Computed values

Q: What does r2SCAN give for Y4TiIr5 (P4/mmm, No. 123)?
A: The plasma frequency is 3.63 eV, the rms Fermi velocity is 5.04 ×10⁵ m/s, the resistivity times mean free path is 21.6 ×10⁻¹⁶ Ω m², the lowest plasma frequency is 3.02 eV, the highest plasma frequency is 3.90 eV and the resistivity times mean free path along best axis is 20.9 ×10⁻¹⁶ Ω m².

Task: estimate the r2SCAN result for WNi6Sb (Pmm2, No. 25).
Answer: plasma frequency 3.23 eV, rms Fermi velocity 2.67 ×10⁵ m/s, resistivity times mean free path 13.6 ×10⁻¹⁶ Ω m², lowest plasma frequency 2.75 eV, highest plasma frequency 3.57 eV and resistivity times mean free path along best axis 11.4 ×10⁻¹⁶ Ω m²

Task: estimate the r2SCAN result for NbVSi2As2 (P4mm, No. 99).
Answer: plasma frequency 1.99 eV, rms Fermi velocity 3.48 ×10⁵ m/s, resistivity times mean free path 47.5 ×10⁻¹⁶ Ω m², lowest plasma frequency 1.93 eV, highest plasma frequency 2.02 eV and resistivity times mean free path along best axis 45.2 ×10⁻¹⁶ Ω m²

Task: estimate the r2SCAN result for Ca3IrN3 (P63/m, No. 176).
Answer: plasma frequency 1.58 eV, rms Fermi velocity 1.85 ×10⁵ m/s, resistivity times mean free path 37.3 ×10⁻¹⁶ Ω m², lowest plasma frequency 1.13 eV, highest plasma frequency 2.24 eV and resistivity times mean free path along best axis 18.9 ×10⁻¹⁶ Ω m²

Task: estimate the r2SCAN result for Hf6NiP2 (P-62m, No. 189).
Answer: plasma frequency 3.45 eV, rms Fermi velocity 3.58 ×10⁵ m/s, resistivity times mean free path 15.1 ×10⁻¹⁶ Ω m², lowest plasma frequency 2.03 eV, highest plasma frequency 5.24 eV and resistivity times mean free path along best axis 6.62 ×10⁻¹⁶ Ω m²

Task: estimate the r2SCAN result for Ti12In3Al (P4/mmm).
Answer: plasma frequency 2.64 eV, rms Fermi velocity 2.59 ×10⁵ m/s, resistivity times mean free path 20.0 ×10⁻¹⁶ Ω m², lowest plasma frequency 2.17 eV, highest plasma frequency 2.85 eV and resistivity times mean free path along best axis 17.2 ×10⁻¹⁶ Ω m²

Task: estimate the r2SCAN result for Y3Pd2Zn3 (P-62m).
Answer: plasma frequency 3.61 eV, rms Fermi velocity 4.51 ×10⁵ m/s, resistivity times mean free path 19.0 ×10⁻¹⁶ Ω m², lowest plasma frequency 2.84 eV, highest plasma frequency 4.79 eV and resistivity times mean free path along best axis 10.4 ×10⁻¹⁶ Ω m²

Q: What does r2SCAN give for Y5CuAg4 (P4/mmm, No. 123)?
A: The plasma frequency is 4.68 eV, the rms Fermi velocity is 5.94 ×10⁵ m/s, the resistivity times mean free path is 13.8 ×10⁻¹⁶ Ω m², the lowest plasma frequency is 4.31 eV, the highest plasma frequency is 4.86 eV and the resistivity times mean free path along best axis is 12.3 ×10⁻¹⁶ Ω m².